First-principles data

* cubic Cd₄Te₃S [No. 221]: optB88-vdW D(E) averaged from about 0.2 eV below to about 0.2 eV above EF 0.483 states/eV per atom, polycrystalline shear modulus in the Voigt-Reuss-Hill approximation 23.50 GPa, E_VRH 61.35 GPa, elastic modulus C11 96.48 GPa, elastic modulus C12 30.42 GPa, elastic modulus C44 18.67 GPa
* rhombohedral TaSe₂ [No. 160], at 6 GPa: r2SCAN+D3(BJ)-ATM D(E) averaged from about 0.2 eV below to about 0.2 eV above EF 0.731 states/eV per atom, average band velocity magnitude at EF 3.022 10⁵ m/s
* orthorhombic Mo₅TaTi [No. 42]: BEEF-vdW D(E) averaged from about 0.2 eV below to about 0.2 eV above EF 0.834 states/eV per atom
* V2ClI5 [Amm2]: rev-vdW-DF2 D(E) averaged from about 0.2 eV below to about 0.2 eV above EF 0.653 states/eV per atom, spin polarization near the Fermi level 96.85 %, max. atomic spin moment ms 1.913 μB
* tetragonal Ga₅FeU [No. 123]: PBEsol D(E) averaged from about 0.2 eV below to about 0.2 eV above EF 0.873 states/eV per atom, spin polarization near the Fermi level 1.99 %, max. atomic spin moment ms 1.184 μB
* tetragonal CoCeGeH [No. 129], -2.4% biaxial strain in the (110) plane: SCAN (remark: doubtful: the average over energy may be far from the value at the Fermi level itself, and can even change the other way) D(E) averaged from about 0.2 eV below to about 0.2 eV above EF 1.259 states/eV per atom
* tetragonal Co₃Cr₂ [No. 139], at 5 GPa: PBEsol D(E) averaged from about 0.2 eV below to about 0.2 eV above EF 1.156 states/eV per atom
* monoclinic V₂PtS₆ [No. 12], -1% uniaxial strain along [010]: r2SCAN+D3(BJ) D(E) averaged from about 0.2 eV below to about 0.2 eV above EF 0.165 states/eV per atom, strain energy Es 0.879 meV atom⁻¹, uniaxial tensile stress (negative in compression) -1.663 GPa